Formula  Symmetry  System  Method  Remark  Electron effective mass [m₀]
monoclinic GaSbSe  Cm  -  GLLB-SC  doubtful  0.21
monoclinic TeSeO₄  C2  -  PBEsol+D3(BJ)  -  0.44
Pb3CdTe4  Amm2  -  rev-vdW-DF2  -  0.37
monoclinic MgGeO₃ (magnesium metagermanate)  P2₁/m  at 2 GPa  OFR2  -  0.37